crystal  symmetry  method  remark  ΔH_mix relative to VSeBr (P21/m) and VSeCl (P21/m) [meV atom⁻¹]
V2Se2BrCl  Pm  r2SCAN+D3(BJ)  doubtful: the cell and its end members may not have kept one structure  3.446